First-principles data

## clean, distorted cubic TaN(100) surface, surface Ta atom (bonded to 3 N, and to N of the adsorbate; level with the adsorbate-free surface's top heavy atom) beside reacted NF3 (split into N (on Ta) and 3 × F (on Ta)), areal coverage of 0.65 per square nanometer
PBEsol ΔSCF on r²SCAN+rVV10 geometries results
remark: its lab check passed, but had no case like this; the thin slab distorts; the surface is metastable, as it has a lower form; the slab is probably too thin, so it may be 0.4 eV off; its calibration, in a metal, may not carry over; other products may be lower
core-level Ta 4f7/2 binding energy (from the Fermi level, calibrated to one measured line): 23.41 eV

## Ti5Si3 (titanium silicide) (P6_3/mcm), O interstitial migration, O surrounded by 2 Si and 3 Ti at the rate-determining saddle point for three-dimensional diffusion
r2SCAN results
shortest O-Si distance: 1.74 Å
shortest O-Ti distance: 1.98 Å
distance of O from the nearest ideal Si site: 1.24 Å
length of O's hop: 1.97 Å

## adlayer of TiCp on Si-terminated C49-TiSi2(021) (axes a < c < b), surface cell area 1.9 nm²
r²SCAN+rVV10//rev-vdW-DF2 results
remark: not checked against measurements; may be too high, as it was run without spin
mean formation energy per adsorbate (0.5 per nm², against Ti(s), CH4(g) and H2(g)): 3.35 eV
mean formation energy per adsorbate (1.1 per nm², against Ti(s), CH4(g) and H2(g)): 3.37 eV
mean formation energy per adsorbate (1.6 per nm², against Ti(s), CH4(g) and H2(g)): 3.38 eV
mean formation energy per adsorbate (2.1 per nm², against Ti(s), CH4(g) and H2(g)): 3.52 eV
mean formation energy per adsorbate (2.6 per nm², against Ti(s), CH4(g) and H2(g)): 3.71 eV
mean formation energy per adsorbate (3.2 per nm², against Ti(s), CH4(g) and H2(g)): 3.87 eV

## amorphous InGaZnO_x (In/Ga/Zn molar ratio 2/1/3), Zn atom (bonded to 4 O; to 3 O without the defect; 2.93 Å from the defect) at an O vacancy (charge +2; the missing O was bonded to 2 In, 1 Ga and 1 Zn; nearest metals In at 2.2 Å, Ga at 2.3 Å, In at 2.3 Å, Zn at 2.9 Å and Zn at 3.4 Å)
r2SCAN results
remark: not checked against measurements; a learned potential made the glass; includes a lasting rearrangement of the glass; without the cell's charged background, about 0.2 eV higher per unit of positive charge; with the core hole its sign may differ
initial-state Zn 1s binding-energy shift (relative to its element's mean in the defect-free film): 0.56 eV
initial-state Zn 1s binding-energy shift (relative to the same atom without the defect): -0.37 eV

## gaseous tfac⁺, rearranged, cation of: the neutral radical of the trifluoroacetylacetonato ligand
ωB97M-V//ωB97X-D3(BJ) results
ground-state spin multiplicity: 1

## clean α-Al2O3(0001), surface Al atom (bonded to 3 O, and to S of the adsorbate; 0.3 Å above the adsorbate-free surface's top heavy atom) beside intact adsorbed MeSH, areal coverage of 0.73 per square nanometer
HSE06 ΔSCF on r²SCAN+rVV10 geometries results
remark: its lab check passed, but had no case like this; its calibration, in a metal, may not carry over
core-level Al 2p3/2 binding energy (from the vacuum level of the adsorbate-free surface, calibrated to one measured line): 78.36 eV

## adsorbate-free (111) surface of CoSi2 with Si/Co/Si as its top three atomic layers, N atom (bonded to 2 C and Si, and to Si of the surface; one of 2 alike) of intact adsorbed SiH2(NMe2)2, areal coverage of 0.91 per square nanometer
RPBE ΔSCF on r²SCAN+rVV10 geometries results
remark: its lab check passed, but had no case like this; partly dissociated, with a bond stretched by over 18%
core-level N 1s binding energy (from the Fermi level, calibrated to one measured line): 398.73 eV

## beta-N4Si3 (P6_3/m), Er substituting for Si (Er_Si), defects of charge -1 at 1×10²⁰ cm⁻³, no scattering by free electrons or holes, mean over crystal directions
r²SCAN + T-matrix and Boltzmann transport results
remark: this method missed its lab check on dopants that give free carriers; the defect's scattering is probably a little low; this method makes the pure crystal's conductivity far too high
lattice thermal conductivity at 300 K (with only the defect's force-constant change): 72.0 W/(m K)

## CH2CHCH2O* → CHCHCH2O* + H* on Co(0001)
harmonic transition-state theory on optB88-vdW//rev-vdW-DF2 results
remark: the same calculation in rev-vdW-DF2 missed its lab check on barriers
log10 of the forward rate constant in s⁻¹ (200 °C): 7.8
log10 of the forward rate constant in s⁻¹ (300 °C): 8.8
log10 of the forward rate constant in s⁻¹ (400 °C): 9.4
log10 of the backward rate constant in s⁻¹ (300 °C, per site at unit coverages): 8.8

## CH3CH2CHC* → CH2CH2CHC* + H* on Rh(211)
rev-vdW-DF2 results
remark: not checked against measurements
reaction energy (each species adsorbed separately): -0.09 eV

## Ru (P6_3/mmc), compression ∥ [10-10], all other σij = 0
r2SCAN results
remark: not checked against measurements; approximate; only a few wavevectors were tested
true stress at the first instability (by a soft phonon): 61.8 GPa
engineering compressive strain at the first instability: 10.1 %

## porous organosilica glass (SiCOH) with Me/Si = 2/3 (simulation cell: Si27C18O45H54), one H2O molecule, at rest in the deepest energy well of a single cell, centered 2.69 Å from the closest atom of the undisturbed matrix, with a closest contact of 1.99 Å between H and O
r²SCAN+rVV10 results
remark: the glass is a bond-switching model
harmonic wavenumber of the guest with the glass held still (7th highest mode): 140 cm-1
harmonic wavenumber of the guest with the glass held still (8th highest mode): 120 cm-1

## (111)-oriented polar orthorhombic Hf0.5Zr0.5O2 (space group Pca2_1) between short-circuited (0001)-oriented ruthenium electrodes, 6 cation planes thick, ordered alloy, hcp Ru strained to fit the film, abrupt single-domain model, polarization counted from cubic fluorite, with 1/2 O removed and 1/2 F added for each outermost cation at its top interface, polarized away from the top interface
r²SCAN+rVV10 results
remark: the same calculation in HSE06 missed its lab check
electron barrier (interface that the polarization points away from): 1.60 eV
electron barrier (interface that the polarization points toward): 2.05 eV
hole barrier (interface that the polarization points away from): 2.97 eV
hole barrier (interface that the polarization points toward): 2.53 eV

## gallium zinc oxide (amorphous, 1 Ga per 5 Zn), Zn atom (neighbours O at 1.90, 1.96, 2.01 and 2.10 Å; nearest metal Ga at 2.95 Å; 2.63 Å from the defect) at interstitial H (charge +1; as a hydroxyl; nearest metals Zn at 2.4 Å, Zn at 2.6 Å, Zn at 2.6 Å, Zn at 3.0 Å and Ga at 3.0 Å)
LAK ΔSCF on r²SCAN geometries results
remark: not checked against measurements; a learned potential made the glass; without the cell's charged background, about 0.2 eV higher per unit of positive charge
core-level Zn 2p binding-energy shift (relative to its element's mean in the defect-free film): 0.10 eV

## bare NiAl(110), C atom (in CH3Zn; bonded to 3 H and Zn) of reacted ZnMe2 (split into CH3Zn (on Al and Ni) and CH3 (on Al and Ni)), coverage 1.08 per nm²
r²SCAN on r²SCAN+rVV10 geometries results
remark: other products may be lower
Bader charge of C (ground state): -0.35 e

## CH3CC* → CH2CC* + H* on Mo(111)
harmonic transition-state theory on RPBE//rev-vdW-DF2 results
log10 of the forward rate constant in s⁻¹ (200 °C): 8.8
log10 of the forward rate constant in s⁻¹ (300 °C): 9.5
log10 of the forward rate constant in s⁻¹ (400 °C): 10.0
log10 of the backward rate constant in s⁻¹ (300 °C, per site at unit coverages): 5.4

## amorphous Ta2O5 with 4.7 OH/nm², reaction O-H* + Hf(NMe2)4 → O-Hf(NMe2)3* + HNMe2 (Hf(NMe2)4 = tetrakis(dimethylamido)hafnium) at a full inhibitor layer of butanethiol (bound by BuSH + OH* → C4H9S* + H2O; 3.1 per nm²), less one molecule per cell,, 1.27 nm² supercell
rev-vdW-DF2//r²SCAN+rVV10 results
remark: not checked against measurements; one patch of a glass that a learned potential made; other bonds change too; the slab has a lower form
reaction energy (from the separated reactants to the adsorbed products): -3.16 eV
reaction energy (from the separated reactants to the separated products): -1.44 eV

## t-phase Hf0.5Zr0.5O2 (space group P42/nmc) with 6.25 cation% Sn, stress-free, Hf15Zr15Sn2O64 SQS supercell, one configuration
HSE06 results
remark: the same calculation in r2SCAN+rVV10 missed its lab check; the tetragonal cell is distorted, and is tetragonal only on average; functionals disagree widely
mean static permittivity (at fixed strain): 33.9
lowest principal static permittivity (at fixed strain): 18.3
middle principal static permittivity (at fixed strain): 38.1
highest principal static permittivity (at fixed strain): 45.3

## rutile O2Sn (P4_2/mnm), Sn monovacancy (V_Sn), charge -2, spin 1, about Ci symmetry, nucleus: Sn with 6 O at 2.06 to 2.08 Å, 3.57 Å from the atom with the most spin, mean of 2 alike
HSE06 results
remark: this charge is never the stable one; the isotropic part lacks core polarization
principal ¹¹⁹Sn hyperfine value (smallest in size): 10.7 MHz
principal ¹¹⁹Sn hyperfine value (middle in size): 11.7 MHz
principal ¹¹⁹Sn hyperfine value (largest in size): 12.2 MHz

## pristine (-111) facet of m-HfO2, Hf atom (in Cl3Hf; bonded to 3 Cl, and to 2 O of the surface) of the adsorbed product of the step HfCl4 → HfCl3* + Cl*, areal coverage of 0.76 per square nanometer
HSE06 ΔSCF on r²SCAN+rVV10 geometries results
remark: not checked against measurements; the product may have lower forms; less sure for a transition metal in a compound
core-level Hf 4f7/2 binding-energy shift (relative to Hf bonded to 4 Cl in gaseous HfCl4): -2.02 eV

## the gas-phase protolysis Pt(MeCp)(CH3)3 + H2O2 → Pt(MeCp)(CH3)2(OOH) + CH4
ωB97X-D3(BJ) results
reaction entropy at 298 K and 1 bar: -36.1 J/(mol K)
zero-point contribution to the reaction enthalpy: -2.6 kJ/mol

## one O atom on free-standing monolayer h-BN with a single B vacancy
RPBE-D3(0) on r²SCAN+rVV10 geometries results
remark: r2SCAN+rVV10 missed the one such barrier measured; a lower path may be missing; only between two bound sites, not for getting free; leaving the opening costs more; partly strain, at r2SCAN+rVV10's lattice constant
barrier to pass through the sheet from where it lands: 0.52 eV

## amorphous In-Ga-Zn oxide (In:Ga:Zn = 2:1:1), Ga atom (bonded to 4 O; 3.65 Å from the defect) at interstitial H (charge -1; as a hydroxyl; nearest metals In at 2.8 Å, In at 2.8 Å, In at 2.9 Å, In at 3.0 Å and In at 3.1 Å)
r2SCAN results
remark: such values missed their lab check; a learned potential made the glass; it may ionize in a larger cell; metals trap two of the electrons, and in HSE06 such forms are almost never as stable as charge +1; includes a lasting rearrangement of the glass
quadrupole coupling C_Q of ⁷¹Ga: -11.9 MHz
field-gradient asymmetry η: 0.51

## single Ir atom on unsupported monolayer hexagonal BN with a six-atom ring hole passivated by 6 H, one per rim atom
rev-vdW-DF2 on r²SCAN+rVV10 geometries results
remark: not checked against measurements; the top is a crossing of two electronic states; a trap on the path costs more to leave; assumes that the spin changes freely; leaving the opening costs more; this method shows no barrier at that structure
barrier to pass through the sheet from where it lands: -0.25 eV